SnIn₄Ni₃ [P4mm], +2.25% axial strain in the [110] direction by PBEsol → E_strain 2.580 meV/atom, uniaxial stress σ (positive in tension) 2.140 GPa